Computed values

We ran HISS on an oxygen vacancy with F added, close to the interface between Al2O3 and As-terminated In0.5Ga0.5As(001) (1.8 Å deep in a-Al2O3 from interface 1 (top As-terminated (001) surface of In0.5Ga0.5As)) (remark: one site in one model; not checked against measurements) and found that its passivation energy ΔE_pass w.r.t. molecular F2 at E_F − E_VBM = E_g/2 in In0.5Ga0.5As (< 0 if exothermic) is -5.53 eV and its energy of passivation by HF with release of 1/2 H2 (exothermic if negative), Fermi level at mid-gap of In0.5Ga0.5As is -2.49 eV.